Within HSE06, the (0001) surface of Bi4As2S3 (P-3m1) (ending in S over Bi, from the bulk band edges) is found to have a VBM depth below vacuum of 6.14 eV.
Within r2SCAN, the BNaO5U (010) surface (Pbcm) (top layer O, then U, from the bulk band edges) is found to have a VBM depth below vacuum of 6.99 eV.
the Co12Hf2P7 (11-20) surface (P-6) (top layer Co, then Hf2P, Co, CoP and CoP) was studied in r2SCAN, where its work function equals 3.84 eV.
Within r2SCAN+rVV10 with HSE06 band edges, a H interstitial defect in Ag2CdSSe3Si (Cm) (in the growth that favours it most) is found to have a defect formation energy with E_F halfway between the VBM and CBM of 1.46 eV.
Within r2SCAN with HSE06 band edges, F on S's site in CaZnOS (P63mc) (in the growth that favours it most) (remark: further charges may be stable) is found to have a defect formation energy with E_F halfway between the VBM and CBM of 1.59 eV.
the Ba5Ga5Sn (0001) surface (P-6m2) (top layer Ba, then BaGa and, on the other side, top layer BaSn, then Ba) was studied in r2SCAN, where its average surface energy of the two slab faces equals 0.54 J/m^2 and its mean direction-averaged surface stress (tensile positive) equals 0.6 N/m.
The Mg vacancy in columbite MgNb2O6 was studied in HSE06 (remark: further charges may be stable), where its (+/2−) thermodynamic transition level above the valence band edge equals 1.47 eV and its (+/2−) thermodynamic transition level below the conduction band edge equals 3.84 eV.
Within r2SCAN, the AsCu3S2Se2 (010) surface (Fmm2) (top layer Cu2Se2, then CuAsS2) is found to have a work function of 5.59 eV.
Within HSE06, the (110) surface of AgAuS4 (P2/c) (ending in S over S, from the bulk band edges) is found to have an E_vac − E_CBM of 4.87 eV.
Within r2SCAN, the (101) surface of BaCaSi (Pnma) (ending in Ba over Si, Ba and Ca) is found to have an azimuthally averaged tensile surface stress of 0.3 N/m.
A P dopant on a Si site in delta′-O3SiSr (site 4e at 0.45 0.65 0.12, in the growth that favours it most) was studied in r2SCAN with HSE06 band edges, where its ΔE_f(q = +1) with the Fermi energy at the VBM equals -2.86 eV, its ΔE_f(q = 0) with the Fermi energy at the VBM equals 2.79 eV and its ΔE_f(q = -1) with the Fermi energy at the VBM equals 6.67 eV.
Within r2SCAN with HSE06 band edges, a F dopant on a S site in CuHoS2 (Pnma) (site 4c at 0.3 0.25 0.26) is found to have a ZPL position for hole capture by a center of charge -1 of 2.12 eV, a relaxation energy for hole capture in charge state -1 of 0.68 eV, a mean phonon energy ħω for hole capture at q = -1 of 24 meV, a HR factor S, lower limit (h⁺ capture, charge state -1) of 28.3, a classical activation barrier to radiationless hole capture at a centre of charge -1 of 0.76 eV and a free-to-bound emission peak (radiative hole capture, initial q = -1) of 1.44 eV.
the O4TaV (111) surface (P2/c) (top layer O, then O and O) was studied in r2SCAN+U, where its γ_surf equals 1.20 J/m^2.
Within r2SCAN, Mo migration by the interstitial mechanism in Ga2O3 (β-phase, charge +2, unpaired electrons: 2) (remark: In r2SCAN a form with the displaced host atom further from the guest, or the host further rearranged, lies up to 0.3 eV below the lowest compact form; this method missed its lab check) is found to have a migration barrier along [0 1 0] of 1.35 eV.
Within r2SCAN+U, the (10-12) surface of Sr3MnSn2O9 (P-3m1) (ending in half a plane of O over Sr3MnSn2O3) is found to have an E_SS − E_V (filled surface states) of 0.25 eV and an azimuthally averaged tensile surface stress of 0.7 N/m.
Within r2SCAN, the (010) surface of Ag2Cr2GeS6 (C2/m) (ending in half a plane of GeS2 over AgCr) is found to have a γ_surf of 0.58 J/m^2.